The O-C pair (O_N–C_N) in w-AlN (charge -1, spin 1/2, about Cs symmetry, nucleus: Al with 4 N at 1.86 to 1.91 Å, 3.11 Å from the atom with the most spin, mean of 2 alike) was studied in DD-PBE0 on HSE06 geometries (remark: this charge is never the stable one; the isotropic part lacks core polarization), where its isotropic ²⁷Al hyperfine coupling a equals 27.9 MHz and its axial ²⁷Al hyperfine coupling b (A∥ = a + 2b) equals 1.58 MHz.

The vacancy-Si pair (V_O–Si_Al) in θ-Al₂O₃ (C2/m) (charge 0, spin 1/2, on the Al site with 4 O at a mean 1.77 Å and the O site with 3 Al at a mean 1.79 Å, about C1 symmetry, nucleus: Al with 5 O at 1.87 to 2.04 Å, with the most spin) was studied in DD-PBE0 on HSE06 geometries (remark: the isotropic part lacks core polarization), where its isotropic ²⁷Al hyperfine coupling a equals 540 MHz and its axial ²⁷Al hyperfine coupling b (A∥ = a + 2b) equals 23.4 MHz.